low-density amorphous InGaZnO4 (5.24 g/cm³), O atom (neighbours Ga at 1.83 Å (which has 4 O), Ga at 1.89 Å (5 O), Ga at 1.95 Å (5 O)), pristine, quenched model 1, 1 eV broadening, energies calibrated against the measured ZnO peak; r2SCAN with a full core hole (remark: such values missed their lab check; a learned potential made the glass); onset energy of the oxygen K-edge NEXAFS spectrum at the 0.25 Mb level 532.86 eV; centre of gravity of the oxygen K-edge X-ray absorption spectrum over 528–548 eV 539.19 eV; photon energy of the 1st of 4 absorption maxima at the oxygen K edge 535.0 eV; position of the 2nd of 4 oxygen K-edge absorption peaks 536.8 eV; position of the 3rd of 4 oxygen K-edge X-ray absorption peaks 539.3 eV; O K-edge XANES peak energy (peak 4 of 4) 541.6 eV